First-principles data

binary-encounter-Bethe (BEB) theory on Hartree-Fock orbitals with an ωB97M-V threshold predicts that gaseous Ni(CO)2(py) (name: dicarbonyl(pyridine)nickel) (remark: not checked against measurements; its ionization threshold is unsure; Hartree-Fock's electronic state may differ from DFT's) has an electron-impact total ionization cross section (TICS) at 50 eV of 16.9 Å², an electron-impact total ionization cross section (TICS) at 70 eV of 18.9 Å², an electron-impact total ionization cross section (TICS) at 100 eV of 19.4 Å², an electron-impact total ionization cross section (TICS) at 200 eV of 16.9 Å², an electron-impact total ionization cross section (TICS) at 500 eV of 10.8 Å² and an electron-impact total ionization cross section (TICS) at 1000 eV of 6.83 Å².
binary-encounter-Bethe (BEB) theory on Hartree-Fock orbitals with an ωB97M-V threshold gives gaseous Zn(acac) (name: (acetylacetonato)zinc) (remark: not checked against measurements) an electron-impact total ionization cross section (TICS) at 50 eV of 14.5 Å², an electron-impact total ionization cross section (TICS) at 70 eV of 15.8 Å², an electron-impact total ionization cross section (TICS) at 100 eV of 15.9 Å², an electron-impact total ionization cross section (TICS) at 200 eV of 13.4 Å², an electron-impact total ionization cross section (TICS) at 500 eV of 8.36 Å² and an electron-impact total ionization cross section (TICS) at 1000 eV of 5.25 Å².